Computed values

We ran r²SCAN on HSE06 geometries on Sc on Si's site next to vanadium (V, which isn't a vacancy) on Si's site in 4H-SiC in P63mc (4H polytype, charge +1, spin 1/2, on the quasi-cubic site of Si and the quasi-cubic site of Si, about C1 symmetry, nucleus: Sc with 5 C at 2.08 to 2.94 Å, part of the defect, 2.17 Å from the atom with the most spin) (remark: not checked against measurements) and found that its e²qQ/h of ⁴⁵Sc is -12.0 MHz.
We ran PBEsol on HSE06 geometries on a complex of a Sc dopant on an Al site and a Ge dopant on an Al site in AlN (charge 0, spin 1/2, about C1 symmetry, nucleus: Sc with 4 N at 2.05 to 2.10 Å, part of the defect, 2.86 Å from the atom with the most spin) (remark: not checked against measurements; this charge is never the stable one) and found that its e²qQ/h of ⁴⁵Sc is -11.1 MHz.